BaSnZr2O6 (space group I-42m, No. 121) was studied in DFT-PBEsol (remark: doubtful), where its hole mass (harmonic mean over directions) equals 1.104 m_e.

An ultrathin sheet of GeSb2STe3 (-1.5% in-plane uniaxial strain perpendicular to the shortest lattice vector) was studied in GLLB-SC (remark: doubtful: the k-points may have missed a band edge, or a crossing of bands), where its hole mass (harmonic mean over directions) equals 0.240 m_e.

B2NP (space group P-6m2, No. 187) was studied in DFT (LDA), where its hole mass (harmonic mean over directions) equals 0.103 m_e.

TaNbV2O10 (space group Pm, No. 6) was studied in DFT (LDA), where its hole mass (harmonic mean over directions) equals 2.230 m_e.

InGaAl2Se6 (space group Cm) was studied in DFT (LDA) (remark: doubtful), where its hole mass (harmonic mean over directions) equals 0.664 m_e.

BaSrTiSnO6 (space group F-43m, No. 216) was studied in LAK (remark: doubtful), where its hole mass (harmonic mean over directions) equals 1.121 m_e.

Within DFT-PBE, ordered WSe0.25S1.75 (space group Cm, No. 8) (biaxial ε∥ = -1.6%, (100) plane) is found to have a hole mass (harmonic mean over directions) of 0.716 m_e.

Within BLYP, AlInO3 (space group R32, No. 155) (remark: doubtful) is found to have a hole mass (harmonic mean over directions) of 1.808 m_e.

AgSbHf2O6 (space group R3, No. 146) was studied in optB88-vdW (remark: doubtful: it relaxed to a cell whose proportions differ from the given one's by over 8%), where its hole mass (harmonic mean over directions) equals 1.405 m_e.

K2PtC2 (space group P-3m1) was studied in DFT-PBEsol (remark: doubtful), where its hole mass (harmonic mean over directions) equals 0.462 m_e.

SnGeSi4N8 (space group Pm, No. 6) (-2.4% uniaxial deformation along [100]) was studied in DFT-PBE, where its hole mass (harmonic mean over directions) equals 1.557 m_e, its energy relative to the unstrained cell equals 4.161 meV/atom and its uniaxial stress, positive in tension equals -4.480 GPa.

ordered Mg0.375Zn0.625O (space group Pm, No. 6) was studied in DFT-PBE, where its hole mass (harmonic mean over directions) equals 0.800 m_e.

PbMg3S2Se2 (space group Cmmm, No. 65) was studied in r²SCAN+D3(BJ), where its hole mass (harmonic mean over directions) equals 0.511 m_e.

ferroelectric lithium tantalate was studied in DFT-PBE (remark: doubtful), where its hole mass (harmonic mean over directions) equals 1.960 m_e.

Within DFT-r2SCAN, Pb2SbBr (space group P3m1, No. 156) (biaxial ε∥ = +0.75%, (0001) plane) is found to have a hole mass (harmonic mean over directions) of 0.951 m_e, an energy relative to the unstrained cell of 0.449 meV/atom and a mean in-plane stress, positive in tension of 0.256 GPa.

YGa2Al3N6 (space group Cm) was studied in DFT-PBE (remark: doubtful), where its hole mass (harmonic mean over directions) equals 2.323 m_e.